According to revPBE+D3(BJ), GeSiO2S2 (space group C2) has a calculated band-gap energy of 2.4 eV.
At the SevenNet-l3i5+D3(BJ) (machine-learned potential) level, 2H-WS2 (ε = -2.25% along [11-20], all other strain components zero) shows a wavenumber of the lowest-lying optical phonon at the Brillouin zone centre (negative if imaginary) of 20.83 cm⁻¹.
At the DFT (PBEsol) level, ordered Sn0.25Si0.25Ge0.5 (space group R3m) shows a heat of formation of 0.1 eV per atom.
According to DFT (PBEsol), AlGa2ScO6 (space group R3) has a calculated minimum direct energy gap of 4.065 eV.